Simulation summary

monoclinic HfO$_{2}$ [#14], yttrium–vacancy defect pair (Y$_\text{Hf}$–V$_\text{O}$), charge 0, spin 1/2, on the O site with 3 Hf at a mean 2.08 Å, about C1 symmetry, nucleus: O with 3 Hf at 2.04 to 2.18 Å, 3.73 Å from the atom with the most spin; r²SCAN on HSE06 geometries; quadrupole coupling eQVzz/h of ¹⁷O 1.06 MHz; net spin on the atom (in its Voronoi cell) 0.037 electrons